Simulation summary

When GaN:Be (P6₃mc) with [Be] = 9.2×10²⁰ cm⁻³ (2.08% of Ga sites) (neutral dopants on a regular lattice, r2SCAN cell of the dopant-free crystal, SOC off) is calculated with TASK on r2SCAN geometries (remark: not checked against measurements), the free-hole density normalized to the dopant density (p/N_dop) is 1.